- TaNbC2 in P4/mmm: GGA-PBE electronic DOS in a window of about ±0.2 eV centered on the Fermi energy 0.336 states/eV per atom, average Fermi velocity 8.659 10⁵ m/s
- AgCu2Al in F-43m, no. 216: DFT-LDA electronic DOS in a window of about ±0.2 eV centered on the Fermi energy 0.259 states/eV per atom, average Fermi velocity 12.48 10⁵ m/s
- BaCrSb2 in I4/mmm, no. 139, external pressure of 6 GPa: r2SCAN meta-GGA electronic DOS in a window of about ±0.2 eV centered on the Fermi energy 0.602 states/eV per atom, max. atomic spin moment ms 3.506 μB
- Cs2LiMnF6 in Fm-3m, no. 225: GGA-PBEsol electronic DOS in a window of about ±0.2 eV centered on the Fermi energy 0.474 states/eV per atom, spin polarisation near the Fermi level 100 %, max. atomic spin moment ms 3.643 μB
- KCdI3 in Pm-3m, no. 221, with the lattice vectors of KGeI3: GGA-PBEsol electronic DOS in a window of about ±0.2 eV centered on the Fermi energy 0.304 states/eV per atom
- ordered PdGe0.25Si0.75 in Pm, no. 6, biaxial ε∥ = -1%, (010) plane: LAK electronic DOS in a window of about ±0.2 eV centered on the Fermi energy 0.224 states/eV per atom
- SnCd2SeTe2 in P-3m1, no. 164, with the lattice vectors of SnGe2SeTe2: r2SCAN meta-GGA electronic DOS in a window of about ±0.2 eV centered on the Fermi energy 0.147 states/eV per atom
- Pd2In in P6_3/mmc, no. 194, external pressure of 6 GPa: WC electronic DOS in a window of about ±0.2 eV centered on the Fermi energy 0.351 states/eV per atom
- Pb2CuO2Cl2 in I4/mmm, no. 139: rev-vdW-DF2 electronic DOS in a window of about ±0.2 eV centered on the Fermi energy 0.146 states/eV per atom
- PbBi in P4/mmm, no. 123, with the lattice vectors of NaBi: optB88-vdW electronic DOS in a window of about ±0.2 eV centered on the Fermi energy 0.497 states/eV per atom
- Mo2PS2 in R-3m, no. 166: r2SCAN+rVV10 electronic DOS in a window of about ±0.2 eV centered on the Fermi energy 0.619 states/eV per atom
- AuIn4 in I4/mmm: r2SCAN+rVV10 electronic DOS in a window of about ±0.2 eV centered on the Fermi energy 0.390 states/eV per atom